Simulation summary

crystal  space group  method  remark  energy relative to the Pmm2 structure [meV/atom]
MoTi  No. 65  EAM (force field)  doubtful: it relaxed to a cell whose proportions differ from the given one's by over 8%  -4.40
Co3Fe  No. 221  MEAM (force field)  -  13.62
Ta2O5  No. 59  MACE-MPA-0 (machine-learned potential)  doubtful  -42.10
ordered PbHf0.5Ti0.5O3  No. 99  PBE  doubtful: it includes the strain energy of another functional's geometry  -5.35
Pb2ZrTiO6  P4mm  PBE  -  -7.70